- Cl at the Σ17 (410)[001] symmetric tilt grain boundary in fcc Cu, solute in place of Cu, solute density per area 3.79 nm⁻²: PBEsol + Landauer transport (remark: the same calculation in r2SCAN missed its lab check on pure metals' clean boundaries; the solute changed the boundary's structure; may not be converged) specific resistance added to the clean boundary's 0.546 fΩ m², specific resistance 0.674 fΩ m², mean electron reflection probability 43.5 %, Landauer conductance per area 0.6445 ×10¹⁵ S/m²
- gallium arsenide, molybdenum-on-gallium substitution (MoGa): r²SCAN with HSE06 band edges (remark: spin-orbit coupling matters here, and is left out; less sure for a partly filled d or f shell; a charge may not be stable) transition level above valence band (+1/0) 0.95 eV, transition level below conduction band (+1/0) 0.40 eV, transition level above valence band (0/-1) 1.05 eV, transition level below conduction band (0/-1) 0.31 eV; vs observed: GaAs (F-43m): defect level below the conduction band = 0.806 eV (for Mo, acceptor, substitutional, Ga site uncertain, luminescence)
- SrSnO₃ with the perovskite structure, 0% biaxial strain in the (110) film plane, Pnma symmetry, pseudocubic axes a ≤ b, one domain, cell shape and volume fixed, 0 K: r²SCAN+rVV10 with PBEsol's Born charges and ε∞ (remark: not checked against measurements; functionals give different space groups) permittivity between fields of ±1 MV/cm (normal to the film) 16.2, polarization induced by 1 MV/cm (normal to the film) 1.34 μC/cm², energy density stored at 1 MV/cm (normal to the film) 0.67 J/cm³
- gas-phase dissociation GeCl(OMe)⁻ → Ge(OMe) + Cl⁻: ωB97M-V//ωB97X-D3(BJ) (remark: not checked against measurements) dissociation energy at 0 K 1.50 eV
- gas-phase reaction MoO₂I₂ + HCOOH → MoO₂(HCOO)I + HI: r²SCAN-D4//ωB97X-D3(BJ) (remark: the same calculation in ωB97M-V missed its lab check on activation energies) activation enthalpy at 298 K (from separated reactants, singlet path) 41.3 kJ/mol
- cyclo[CCHCHCHCHCH]/RuAl(100) adsorption system (Al-terminated surface): rev-vdW-DF2 shortest bond from adsorbate C to surface Al 2.01 Å, longest C-C bond length within the adsorbate 1.41 Å
- zinc-blende GaP (F-43m), vacancy of Ga next to a vacancy of P, charge -1, spin 1/2, about Cs symmetry, nucleus: Ga with 4 P at 2.36 to 2.38 Å, 3.75 Å from the atom with the most spin, mean of 2 alike: r²SCAN on HSE06 geometries (remark: this charge is never the stable one; the isotropic part lacks core polarization; in a test radical the isotropic part was over 25% off the all-electron value) isotropic ⁶⁹Ga hyperfine coupling a 42.0 MHz, axial ⁶⁹Ga hyperfine coupling b (A∥ = a + 2b) 2.90 MHz
- antipolar Pbca Hf₀.₅Zr₀.₅O₂ with a cation-site Sc fraction of 6.25% and O-site vacancy fractions of 1.56% compensating plus 3.12% uncompensated, stress-free, Hf₁₅Zr₁₅Sc₂O₆₁ SQS supercell, one configuration: HSE06 on r²SCAN+rVV10 geometries (remark: not checked against measurements) theoretical band gap (counting any defect levels) 1.43 eV
- AlH(CH₃)I adsorbed on Al-terminated γ-TiAl(110): rev-vdW-DF2 (remark: some starts fell apart, so it may be short-lived) shortest bond from adsorbate Al to surface Al 2.66 Å, shortest bond from adsorbate Al to surface Ti 2.79 Å, shortest bond from adsorbate H to surface Al 1.74 Å, shortest bond from adsorbate I to surface Al 2.77 Å, Al-C bond length within the adsorbate 1.98 Å, C-H bond length within the adsorbate 1.10 Å
- Zn/O co-substituted wurtzite AlN (8.33% of cation sites Zn, 8.33% of anion sites O), stress-free, Al₄₄Zn₄N₄₄O₄ SQS supercell, one configuration: PBEsol (remark: the same calculation in r2SCAN+rVV10 missed its lab check) optical permittivity perpendicular to c 4.54, optical permittivity along c 4.76
- Ti(NH₃)Cl(a) → Ti(NH₃)(a) + Cl(a) on TiN(100)-N/Ti: harmonic transition-state theory on RPBE//rev-vdW-DF2 log10 of the forward rate constant in s⁻¹ (200 °C) 2.0, log10 of the forward rate constant in s⁻¹ (300 °C) 4.1, log10 of the forward rate constant in s⁻¹ (400 °C) 5.6
- PH₂ on Al/Ir-terminated IrAl(110): RPBE//rev-vdW-DF2 (remark: the same calculation in rev-vdW-DF2 missed its lab check) formation energy (against PH3(g) and H2(g)) -1.52 eV
- TaI₅* + AlI₂* → TaI₄* + AlI₃* on Al₃Ta(110) (Al termination): harmonic transition-state theory on r²SCAN+rVV10//rev-vdW-DF2 (remark: the same calculation in rev-vdW-DF2 missed its lab check on barriers) log10 of the forward rate constant in s⁻¹ (200 °C, per site at unit coverages) 12.4, log10 of the forward rate constant in s⁻¹ (300 °C, per site at unit coverages) 12.4, log10 of the forward rate constant in s⁻¹ (400 °C, per site at unit coverages) 12.4, log10 of the backward rate constant in s⁻¹ (300 °C, per site at unit coverages) -1.0
- MgO (Fm-3m), B on O's site, charge +3, B relaxed off the site, like an interstitial beside a vacancy, no free-carrier scattering, 1e20 defects/cm³: PBEsol (partly with r²SCAN force constants) + T-matrix and Boltzmann transport (remark: the same calculation in r2SCAN missed its lab check on dopants that give free carriers; the defect's scattering is probably a little low) lattice thermal conductivity at 300 K (with only the defect's force-constant change) 34.2 W/(m K)
- B at the coincidence interface of Mo(001) with TiN(001), most stable interstitial site, one solute atom per 0.79 nm², matched at 8:9 surface cells, rotated by 45°, TiN strained by -0.7% and -0.7%: r²SCAN (remark: not checked against measurements; an idealized interface, with no sites tried inside the TiN) segregation energy from an interstitial site in bulk Mo (negative if bound) -2.80 eV
- gaseous Nb(NtBu)H, name: (tert-butylimido)hydridoniobium: ωB97M-V//ωB97X-D3(BJ) (remark: a ground state's spin is unsure; spin-contaminated) change in the anion's energy on relaxing from the neutral's geometry -0.09 eV
- α-Al2O3 (R-3c), Pb on Al's site: HSE06 (remark: a charge may not be stable; this method missed its lab check on levels) zero phonon line (hole capture at charge 0) 4.13 eV, relaxation energy (hole capture at charge 0) 1.40 eV, mean phonon energy (hole capture at charge 0) 77 meV, lower bound on the Huang Rhys factor (hole capture at charge 0) 18.1, classical barrier to nonradiative capture (hole capture at charge 0) 1.32 eV, emission peak if radiative (hole capture at charge 0) 2.72 eV
- gaseous AlCl2(NiPr2), name: dichloro(diisopropylamido)aluminium: ωB97M-V//ωB97X-D3(BJ) Al 3p share of the extra electron's orbital in the relaxed anion 34 %, Al 3s share of the extra electron's orbital in the relaxed anion 32 %, Cl 3p share of the extra electron's orbital in the relaxed anion 14 %, N 2p share of the extra electron's orbital in the relaxed anion 7 %, share of the extra electron's orbital in the relaxed anion that lies outside the free atoms' occupied shells 8 %, root-mean-square radius of the extra electron's orbital in the relaxed anion 2.1 Å
- gas-phase dissociative electron attachment e⁻ + TaCl4(dmae) → TaCl4 + dmae⁻, dmae: 2-dimethylaminoethoxo: B2GP-PLYP-D3(BJ)//ωB97X-D3(BJ) (remark: not checked against measurements) thermochemical threshold energy at 0 K 3.49 eV
- wurtzite AlN (P63mc), Ru on Al's site: r²SCAN with HSE06 band edges highest stable charge 3 e
- amorphous 10:1:1 indium-gallium-zinc oxide, In atom (bonded to 5 O and 1 H; to 6 O without the defect; 2.39 Å from the defect) at an O vacancy holding one H (charge +1; as H on metal; the missing O was bonded to 2 In and 1 Ga; nearest metals Ga at 2.0 Å, In at 2.4 Å, In at 2.7 Å, In at 3.1 Å and In at 3.3 Å): r²SCAN (remark: not checked against measurements; a learned potential made the glass; without the cell's charged background, about 0.2 eV higher per unit of positive charge; with the core hole its sign may differ) initial-state In 1s binding-energy shift (relative to its element's mean in the defect-free film) 0.28 eV, initial-state In 1s binding-energy shift (relative to the same atom without the defect) 0.42 eV
- Ru(0001) surface with a 1/4 ML p(2×2) oxygen adlayer in hcp hollow sites, C atom (in C5H5Ru; bonded to H, 2 C and Ru; one of 5 alike) of the adsorbed product of the step RuCp2 → Ru(C5H5)* + C5H5*, 0.99 nm⁻² coverage: r²SCAN on r²SCAN+rVV10 geometries (remark: the product may have lower forms) Bader charge of C (ground state) -0.13 e, Bader charge of C (with the core hole, counting its charge) -1.23 e, adsorbate's gain of Bader electrons with the core hole (which overstates the charge transfer) 0.89, range of the initial-state C 1s shifts over the like atoms (highest less lowest) 0.24 eV
- titanium adatom on free-standing single-layer 1T-SnSe₂: r²SCAN+rVV10 (remark: depends on the cell's size; the same atoms are lower as another defect; not checked against measurements) binding energy of the free neutral atom to the sheet (positive if bound) 5.68 eV
- gas-phase reaction CoCp(CO)2 → CoCp(CO) + CO: CCSD(T)//PBE0-D3(BJ) (remark: the same calculation in ωB97M-V missed its lab check; a large T1 diagnostic) reaction enthalpy at 298 K 177.2 kJ/mol
- N_O in amorphous In-Zn oxide (In:Zn = 5:1), at an O site with original In–O bond lengths of 2.08, 2.13, 2.17 and 2.27 Å: r²SCAN (remark: a learned potential made the glass; not checked against measurements, and a related check on crystals missed; a single hole may be bound too weakly; one site in one model) transition level below conduction band (+1/0) 0.39 eV, transition level below conduction band (0/-1) 0.40 eV, transition level above valence band (+1/0) 0.36 eV, transition level above valence band (0/-1) 0.35 eV
- niobium carbide (Fm-3m, No. 225), cobalt-on-carbon substitution (CoC): r²SCAN (remark: not checked against measurements) solution energy (against bulk Co and diamond) 2.79 eV
- CO on the Si-terminated tetragonal MoSi₂(112) surface at an initial O coverage of 7.3 atoms/nm², periodic surface cell of 1.24 square nanometres: rev-vdW-DF2 (remark: the surface itself rearranges; the layer rearranges into a lower form than its reference; the layer has a lower arrangement that the search missed; may include a further rebuilding of the surface) shortest bond from adsorbate C to surface Mo 2.01 Å, shortest bond from adsorbate C to surface Si 2.32 Å, C-O bond length within the adsorbate 1.17 Å
- ligand redistribution Ir(CH₂CHCH₂)(CO)₃(g) + BH₃(g) → IrH(CO)₃(g) + BH₂CH₂CHCH₂(g): ωB97M-V//ωB97X-D3(BJ) (remark: not checked against measurements) reaction enthalpy at 298 K -6.9 kJ/mol, Gibbs energy of reaction at 100 °C and 1 bar -24.7 kJ/mol, Gibbs energy of reaction at 200 °C and 1 bar -29.8 kJ/mol, Gibbs energy of reaction at 300 °C and 1 bar -34.9 kJ/mol, Gibbs energy of reaction at 400 °C and 1 bar -40.0 kJ/mol
- clean (001) surface of C54-type TiSi₂, reaction MoO2Cl2 → MoOCl2* + O* at a full inhibitor layer of aniline (bound by aniline → C6H6N* + H*; 4.5 per nm²), in-plane cell area 1.57 nm², pressure of the gas 10 Pa: transition-state theory on rev-vdW-DF2//r²SCAN+rVV10 (remark: not checked against measurements; from a constrained structure, not a true saddle; the product can fall back, so it assumes a further step that takes 1 s; the slab has a lower form; the top may be a constrained point on the way into the layer; with estimated vibrations) log10 of the net rate per site in s⁻¹, ignoring competing reactions (250 °C) -11.6, log10 of the net rate per site in s⁻¹, ignoring competing reactions (400 °C) -10.0, log10 of the net rate per site in s⁻¹, ignoring competing reactions (550 °C) -10.7
- free-standing (011) slab of polar orthorhombic (Pca21) ZrO₂ with 8 cation layers, polar direction c, strained +1.5% along both in-plane directions, compensating ions added per 39 Å² cell: 1 OH⁻ on the positive side, 1 H⁺ on the negative side: r²SCAN+rVV10 (remark: not checked against measurements) change from the bulk in the spacing between cation layers 1 and 2 (counted from the polarization's positive face) -23.5 %, change from the bulk in the spacing between cation layers 2 and 3 (counted from the polarization's positive face) 11.9 %, change from the bulk in the spacing between cation layers 3 and 4 (counted from the polarization's positive face) -4.0 %, change from the bulk in the spacing between cation layers 4 and 5 (counted from the polarization's positive face) 3.5 %, change from the bulk in the spacing between cation layers 5 and 6 (counted from the polarization's positive face) -3.4 %, change from the bulk in the spacing between cation layers 6 and 7 (counted from the polarization's positive face) 6.0 %
- zero-bias junction of FE Hf₀.₅Zr₀.₅O₂(001) (Pca2_1) with Zr-terminated ZrN(111) on both sides, 8 cation planes thick, ordered alloy, rock-salt ZrN strained to fit the film, abrupt single-domain model, polarization counted from cubic fluorite, at the interface that the polarization points away from: r²SCAN+rVV10 (remark: not checked against measurements; the electrode is strained by up to 6.7%) areal density of contacts from the film's O to the electrode's Zr 22.7 per nm², shortest length of contacts from the film's O to the electrode's Zr 2.20 Å, mean length of contacts from the film's O to the electrode's Zr 2.28 Å, areal density of contacts from the film's Hf to the electrode's Zr 12.6 per nm², shortest length of contacts from the film's Hf to the electrode's Zr 3.08 Å, mean length of contacts from the film's Hf to the electrode's Zr 3.53 Å
- gaseous Nb(OMe)2, name: dimethoxoniobium: ωB97M-V without VV10//ωB97X-D3(BJ) (remark: not checked against measurements) mean static electronic polarizability 14.4 Å³